[r²SCAN] EuAl3AmO7 (space group Cmm2, No. 35): mean Bader charge (Eu) = 1.84 e, mean Bader charge (Al) = 2.55 e, mean Bader charge (Am) = 1.98 e, mean Bader charge (O) = -1.64 e
[r²SCAN] MoCr3N (space group Pm-3m, No. 221): mean Bader charge (Mo) = -0.19 e, mean Bader charge (Cr) = 0.63 e, mean Bader charge (N) = -1.69 e
[r2SCAN+rVV10] C10H18N4O6 (space group P-1, No. 2): mean Bader charge (C) = 0.88 e, mean Bader charge (H) = 0.22 e, mean Bader charge (O) = -1.27 e, mean Bader charge (N) = -1.28 e
[r²SCAN] V12FePt3 (space group Pmmm, No. 47): mean Bader charge (V) = 0.69 e, mean Bader charge (Fe) = -1.34 e, mean Bader charge (Pt) = -2.32 e
[r2SCAN+U] Sr2SmCu2GaO7 (space group Ima2, No. 46): mean Bader charge (Sr) = 1.61 e, mean Bader charge (Sm) = 2.19 e, mean Bader charge (Cu) = 1.10 e, mean Bader charge (Ga) = 1.85 e, mean Bader charge (O) = -1.35 e
[r²SCAN] VCrIr6 (space group P-6m2, No. 187): mean Bader charge (V) = 1.39 e, mean Bader charge (Cr) = 1.13 e, mean Bader charge (Ir) = -0.42 e
[r²SCAN] CrNiRuAl (space group F-43m, No. 216): mean Bader charge (Cr) = 0.81 e, mean Bader charge (Ni) = -0.83 e, mean Bader charge (Ru) = -1.87 e, mean Bader charge (Al) = 1.89 e
[r²SCAN] KCaBO3 (space group P63/mmc): mean Bader charge (K) = 0.83 e, mean Bader charge (Ca) = 1.61 e, mean Bader charge (B) = 2.39 e, mean Bader charge (O) = -1.61 e
[r²SCAN] Ba8Rh3Au2 (space group C2/m, No. 12): mean Bader charge (Ba) = 0.98 e, mean Bader charge (Rh) = -1.71 e, mean Bader charge (Au) = -1.32 e
[r²SCAN] Y(CO3)2 (space group I-42d, No. 122): mean Bader charge (Y) = 2.41 e, mean Bader charge (C) = 2.45 e, mean Bader charge (O) = -1.22 e
[r2SCAN+rVV10] TlSe-type In0.5Ga0.5Te: mean Bader charge (In) = 0.54 e, mean Bader charge (Ga) = 0.69 e, mean Bader charge (Te) = -0.61 e
[r2SCAN+rVV10] Sr2AgBiS4 (space group P2/m, No. 10): mean Bader charge (Ag) = 0.47 e, mean Bader charge (Sr) = 1.51 e, mean Bader charge (Bi) = 1.39 e, mean Bader charge (S) = -1.22 e
[r²SCAN] Ni2BiS (space group I-42d, No. 122): mean Bader charge (Ni) = 0.12 e, mean Bader charge (Bi) = 0.47 e, mean Bader charge (S) = -0.71 e
[r²SCAN] Rb2TiCl2F4 (space group C2/m, No. 12): mean Bader charge (Rb) = 0.90 e, mean Bader charge (Ti) = 2.43 e, mean Bader charge (Cl) = -0.69 e, mean Bader charge (F) = -0.71 e
[r2SCAN+rVV10] C19H15BINO2 (space group P-1, No. 2): mean Bader charge (C) = -0.01 e, mean Bader charge (H) = 0.14 e, mean Bader charge (B) = 2.30 e, mean Bader charge (O) = -1.47 e, mean Bader charge (N) = -1.33 e, mean Bader charge (I) = 0.10 e
[r²SCAN] Fr3(B12H12)Br (space group R-3m, No. 166): mean Bader charge (Fr) = 0.88 e, mean Bader charge (B) = 0.50 e, mean Bader charge (H) = -0.66 e, mean Bader charge (Br) = -0.83 e
[r²SCAN] NbRu3Ga2 (space group P4/mmm, No. 123): mean Bader charge (Nb) = 1.34 e, mean Bader charge (Ru) = -0.77 e, mean Bader charge (Ga) = 0.48 e
[r²SCAN] Y4IrIn3 (space group P4/mmm, No. 123): mean Bader charge (Y) = 1.48 e, mean Bader charge (Ir) = -2.07 e, mean Bader charge (In) = -1.28 e
[r²SCAN] Fe3Co7 (space group C2/m, No. 12): mean Bader charge (Fe) = 0.26 e, mean Bader charge (Co) = -0.11 e
[r2SCAN+rVV10] C14H17N3O2 (space group C2, No. 5): mean Bader charge (C) = 0.13 e, mean Bader charge (H) = 0.07 e, mean Bader charge (O) = -1.19 e, mean Bader charge (N) = -0.18 e
[r²SCAN] LiSbP2O7 (space group P21, No. 4): mean Bader charge (Li) = 0.91 e, mean Bader charge (Sb) = 2.14 e, mean Bader charge (P) = 3.88 e, mean Bader charge (O) = -1.54 e
[r2SCAN+U+rVV10] Mn2PdO6 (space group C2/m): mean Bader charge (Mn) = 1.99 e, mean Bader charge (Pd) = 1.50 e, mean Bader charge (O) = -0.91 e
[r2SCAN+U] K2Mn(SO4)F3 (space group Pbcn, No. 60): mean Bader charge (K) = 0.91 e, mean Bader charge (Mn) = 2.01 e, mean Bader charge (S) = 4.07 e, mean Bader charge (O) = -1.41 e, mean Bader charge (F) = -0.75 e
[r²SCAN] NaEuP3O9 (space group P-1): mean Bader charge (Na) = 0.90 e, mean Bader charge (Eu) = 1.69 e, mean Bader charge (P) = 3.87 e, mean Bader charge (O) = -1.58 e
[r²SCAN] ScTaFe2 (space group Fm-3m, No. 225): mean Bader charge (Sc) = 1.45 e, mean Bader charge (Ta) = 0.60 e, mean Bader charge (Fe) = -1.02 e
[r2SCAN+rVV10] C12H24MnN6O8 (space group P-1): mean Bader charge (N) = -1.33 e, mean Bader charge (H) = 0.33 e, mean Bader charge (Mn) = 1.56 e, mean Bader charge (C) = 0.74 e, mean Bader charge (O) = -1.29 e
[r²SCAN] LaTaNbRu2 (space group I-4m2, No. 119): mean Bader charge (La) = 1.43 e, mean Bader charge (Ta) = 0.89 e, mean Bader charge (Nb) = 0.90 e, mean Bader charge (Ru) = -1.61 e
[r²SCAN] Ta3Cu (space group Cmmm, No. 65): mean Bader charge (Ta) = 0.22 e, mean Bader charge (Cu) = -0.65 e
[r²SCAN] CaCuGa6 (space group P4/mmm, No. 123): mean Bader charge (Ca) = 1.40 e, mean Bader charge (Cu) = -0.41 e, mean Bader charge (Ga) = -0.16 e
[r²SCAN] copper(I) sulfide (Cu2S) (space group P43212, No. 96): mean Bader charge (Cu) = 0.42 e, mean Bader charge (S) = -0.85 e
[r2SCAN+rVV10] PbIn2Br6 (space group R3, No. 146): mean Bader charge (Pb) = 1.23 e, mean Bader charge (In) = 1.14 e, mean Bader charge (Br) = -0.58 e
[r²SCAN] Y2Pt3AuGa4 (space group P-4m2, No. 115): mean Bader charge (Y) = 1.84 e, mean Bader charge (Pt) = -1.51 e, mean Bader charge (Au) = -0.84 e, mean Bader charge (Ga) = 0.42 e